Computed values

| formula | space group | system | functional | nearest-neighbour I–Te distance, charge state +1 [angstrom] | magnitude of the I displacement from its lattice site for defect charge +1 [angstrom] | nearest-neighbour I–Te distance, charge state 0 [angstrom] | magnitude of the I displacement from its lattice site for defect charge 0 [angstrom] |
|---|---|---|---|---|---|---|---|
| trigonal Te | P3_121 | I on a lattice site | DFT-HSE06 | 3.03 | 0.36 | 2.88 | 0.34 |